Computed values

When the 8-formula-unit SrTiO3 perovskite supercell with 4 Ca substituted for Sr (one quasi-random cell, (110) film at -2% biaxial strain, space group Pm) is calculated with r²SCAN+rVV10 (remark: not checked against measurements; for one orientation of the dopants), the avg. in-plane stress (tensile +, compressive −) is -7.1 GPa.

When perovskite SrTiO3 with 4 Ca for Sr in 8 formula units (one quasi-random cell, (001) film clamped to the lattice of SrRuO3, space group Pm) is calculated with DFT-PBEsol (remark: not checked against measurements; for one orientation of the dopants), the avg. in-plane stress (tensile +, compressive −) is 1.4 GPa and the biaxial strain (positive = tensile) is 0.96 %.

We ran DFT-PBEsol on perovskite SrTiO3 with 4 Ca for Sr in 8 formula units (one quasi-random cell, (001) film clamped to the lattice of SrMoO3, space group Pm) (remark: not checked against measurements; for one orientation of the dopants) and found that its avg. in-plane stress (tensile +, compressive −) is 3.7 GPa and its biaxial strain (positive = tensile) is 2.28 %.